Compound; Space group; Method; Result
SiBPN4; R3; DFT (r2SCAN); "electron Frohlich coupling 1.91; electron polaron binding 230 meV; electron polaron mass 2.6 m_e; hole Frohlich coupling 1.61; hole polaron binding 192 meV; hole polaron mass 1.7 m_e"
neodymium yttrium sulfide NdY3S6; P21/m; DFT (r2SCAN); "electron Frohlich coupling 1.57; electron polaron binding 63 meV; electron polaron mass 1.0 m_e; hole Frohlich coupling 1.66; hole polaron binding 67 meV; hole polaron mass 1.1 m_e"
Ba2Cu2SeSF2; P4mm; DFT (r2SCAN); "electron Frohlich coupling 1.84; electron polaron binding 57 meV; electron polaron mass 0.68 m_e; mean longitudinal polar phonon 30 meV"
zinc molybdenum oxide ZnMoO4; P2/c; DFT (r2SCAN); "electron Frohlich coupling 2.27; electron polaron binding 150 meV; electron polaron mass 2.0 m_e; mean longitudinal polar phonon 64 meV"
Ba2MgSbAs; Cmc21; r²SCAN+rVV10 and r²SCAN; "electron Frohlich coupling 1.01; electron polaron binding 20 meV; electron polaron mass 0.46 m_e; hole Frohlich coupling 1.04; hole polaron binding 21 meV; hole polaron mass 0.51 m_e"
Rb2LaNb2O7Cl; P4/mmm; DFT (r2SCAN); "electron Frohlich coupling 3.99; electron polaron binding 201 meV; mean longitudinal polar phonon 52 meV"
MgHgS2; P-4m2; DFT (r2SCAN); "electron Frohlich coupling 0.989; electron polaron binding 26 meV; electron polaron mass 0.22 m_e; hole Frohlich coupling 2.04; hole polaron binding 55 meV; hole polaron mass 1.4 m_e"
Hg2SnSiP4; I-4; DFT (r2SCAN); "electron Frohlich coupling 0.134; electron polaron binding 3.4 meV; electron polaron mass 0.072 m_e; hole Frohlich coupling 0.323; hole polaron binding 8.2 meV; mean longitudinal polar phonon 25 meV"